We ran HISS on interstitial Ta in alpha-Al2O3 [R-3c] (net spin 1 μB at charge 0 and 2 μB at charge -1, in a metastable form at charge 0) (remark: one charge is never the lowest (negative U); the spin is unsure) and found that its configuration-coordinate difference ΔQ between the q = 0 and q = -1 equilibrium geometries is 6.18 amu^½ Å and its maximum ionic displacement between the 0 and -1 charge states is 0.84 angstrom.

We ran harmonic transition-state theory on optB88-vdW//rev-vdW-DF2 on the reaction Al(C2H5)2(Cp)* → Al(C2H5)(Cp)* + C2H5* on Al-terminated RuAl(100) (remark: the same calculation in rev-vdW-DF2 missed its lab check on barriers; an adsorbate's ring lies on the surface, and has nearly left its metal) and found that its decadic logarithm of the forward rate coefficient in s⁻¹ at 200 °C is 4.3, its decadic logarithm of the forward rate coefficient in s⁻¹ at 300 °C is 5.8 and its decadic logarithm of the forward rate coefficient in s⁻¹ at 400 °C is 6.9.

We ran ωB97M-V//ωB97X-D3(BJ) on the gas-phase ligand exchange Ni(CH2CHCH2)Cp + SiF4 → NiCpF + SiF3CH2CHCH2 (remark: not checked against measurements) and found that its enthalpy change from the isolated reactants to the transition state of step 1 of 2 on the S = 1 surface at 298 K is 93.5 kJ/mol.

When the reactant complex of the gas-phase protolysis Sc(N(CH3)2)3 + N2H4 → Sc(N(CH3)2)2(NH2NH) + HN(CH3)2 (singlet) is calculated with PBE0-D3(BJ)//ωB97X-D3(BJ) (remark: not checked against measurements), the enthalpy minus the summed enthalpies of the isolated reactants, all at 298 K is -112.5 kJ/mol.